| formula | symmetry | system | method | result |
|---|---|---|---|---|
| Ba2 Ga4 In3 Zn1 | #115 | neutral vacant Ga site (Va_Ga) (site 3 of 3), 30 atoms per supercell, pure elements as reference | r2SCAN | defect formation energy 1.2 eV |
| Co1 Cu4 Pt1(10-10) slab | #164 | film 6.7 angstroms in thickness | PBEsol | net moment 0.3 μB/atom |
| Bi1 Nb9 S17 | #160 | - | r²SCAN+D3(BJ) | lattice constant a 10.11 Å; lattice constant c 18.03 Å |
| Cs4 S1 Se1 Te4 Tl4 | #2 | - | PET-OMAD-S (machine-learned potential) | bulk modulus 15 GPa |